| crystal | space group | method | lowest ω_opt(Γ) (< 0 if imaginary) [cm^-1] |
|---|---|---|---|
| Co3Pt4Cu | P4/mmm | EAM (force field) | 51.10 |
| InTaO3 | C2/m | r²SCAN | 15.13 |
| LaCu3P2 | C2/m | PBEsol | 64.49 |
| InGa3N2As2 | R3m | PET-MAD-S 1.6 (machine-learned potential) | 42.17 |
| MgIn2As2 | P6_3/mmc | PET-OMat-S (machine-learned potential) | 26.10 |
| Cd5Se4Te | I-4 | bond-order (force field) | 66.38 |
| Sr2La4Sn3O2 | I4/mmm | PBEsol | 38.02 |
| Mg2Pt3Pd8 | P-1 | PET-MAD-S 1.6 (machine-learned potential) | 70.80 |
| Sc6Ag5Sn | Immm | PBEsol | 31.09 |
| SrZnBiSb | I4/mmm | PBEsol | 34.15 |
| YCo4Sn6 | I-42m | PET-OMat-S (machine-learned potential) | 58.61 |
| PbZnTe2 | R3m | rVV10 | 21.27 |